Simulation summary

Formula; Symmetry; System; Functional; Remark; Principal ¹¹⁵In hyperfine value (smallest in size) [MHz]; Principal ¹¹⁵In hyperfine value (middle in size) [MHz]; Principal ¹¹⁵In hyperfine value (largest in size) [MHz]
bixbyite In2O3; -; Zn replacing In complexed with Hf replacing In, charge +1, spin 1/2, on the In site with 6 O at a mean 2.19 Å and the In site with 6 O at a mean 2.19 Å, about C1 symmetry, nucleus: In with 6 O at 2.12 to 2.34 Å, 4.77 Å from the atom with the most spin; HSE; "a lower, rearranged state exists; the isotropic part lacks core polarization"; -140; -148; -148
InGaZnO4; P2/m; Li on Zn's site next to W on In's site, Ga and Zn ordered in rows, charge +1, spin 1/2, on the In site with 6 O at a mean 2.19 Å, about C1 symmetry, nucleus: In with 6 O at 2.13 to 2.29 Å, 3.34 Å from the atom with the most spin; HSE; "sensitive to the k-mesh; the isotropic part lacks core polarization"; 397; 399; 416